DFT results

O at the Σ13 symmetric tilt grain boundary of fcc Cu with boundary plane (320) and tilt axis [001], solute concentration at the boundary of 1 atom/0.69 nm² by RPBE (remark: only its sign in r2SCAN was checked against measurements) -> Δ(2γ_int) per solute atom in the Rice-Wang model, solute at its most stable site on either fracture surface (negative = embrittling) -1.05 eV
zinc-blende indium phosphide, phosphorus-site germanium (Ge<sub>P</sub>), N<sub>defect</sub> = 1e20 cm^-3, charge state -1, free-carrier scattering omitted by r²SCAN + T-matrix and Boltzmann transport (remark: this method missed its lab check on dopants that give free carriers; the defect's scattering is probably a little low) -> lattice thermal conductivity reduction at 300 K 44 %, extra thermal resistivity at T = 300 K 12 m K/kW